Calculated properties

* orthorhombic VMo2NbO8 (Cmmm), neutral vacant oxygen site (Va_O) (next to 1 Mo, 1 Nb and 1 V), 24 atoms per supercell, pure elements as reference: r2SCAN meta-GGA (remark: not the ground state) ΔE_f 5.61 eV
* HfTa5Mo6 (Immm): DFT (PBEsol) (remark: without LO-TO splitting) highest-frequency Γ mode without LO–TO splitting 233 cm⁻¹